Simulation summary

Compound & Case & Method & Remark & ΔE$_{vac}$ relative to the adsorbate-free surface [eV] \\
\hline
fluorinated m-HfO$_{2}$(001) with 7.6 bridging F/nm² & reacted NF3 (split into NO (with O from the slab, with no bond to the surface) and 3 × F (on Hf)), surface coverage 0.95 nm⁻² & r2SCAN on r2SCAN+rVV10 geometries & one of several forms of this termination; the surface is metastable, as it has a lower form; other products may be lower & -0.49 \\